Calculated properties

Q: What does r²SCAN with HSE06's shift give for non-crystalline Hf₀.₇₉Ta₀.₁₁Al₀.₁O₂ (remark: a learned potential made the glass)?
A: The computed Eg (Tauc) is 5.108 eV and the n(633 nm) is 2.073.

Task: estimate the r²SCAN with HSE06's shift result for amorphous Si83Zr17 oxynitride with 16% N (remark: a learned potential made the glass).
Answer: computed Eg (Tauc) 4.491 eV and n(633 nm) 1.676

Q: What does r²SCAN with HSE06's shift give for amorphous Si88B12 oxynitride with 51% N (remark: a learned potential made the glass)?
A: The computed Eg (Tauc) is 5.276 eV and the n(633 nm) is 1.760.

Q: What does r²SCAN with HSE06's shift give for non-crystalline silicon aluminum oxynitride (Al/(Si+Al) = 0.25, N/(N+O) = 0.05) (remark: a learned potential made the glass)?
A: The computed Eg (Tauc) is 6.258 eV and the n(633 nm) is 1.536.

Q: What does r²SCAN with HSE06's shift give for non-crystalline Zr₀.₃₉Al₀.₂₅Hf₀.₂₅Y₀.₁₁O₁.₈₂ (remark: a learned potential made the glass)?
A: The computed Eg (Tauc) is 5.169 eV and the n(633 nm) is 2.068.

Task: estimate the r²SCAN with HSE06's shift result for non-crystalline Si₀.₂₂Se₀.₆₈S₀.₁ (remark: a learned potential made the glass; this method failed a lab check: Tauc gap, between like materials).
Answer: computed Eg (Tauc) 1.882 eV

Task: estimate the r²SCAN with HSE06's shift result for non-crystalline Hf₀.₄₇Al₀.₂₅Zr₀.₁₆Ta₀.₁₂O₁.₉₃₅ (remark: a learned potential made the glass).
Answer: computed Eg (Tauc) 5.039 eV and n(633 nm) 2.029

Task: estimate the r²SCAN with HSE06's shift result for non-crystalline silicon yttrium oxynitride (Y/(Si+Y) = 0.22, N/(N+O) = 0.78) (remark: a learned potential made the glass).
Answer: computed Eg (Tauc) 4.397 eV and n(633 nm) 2.057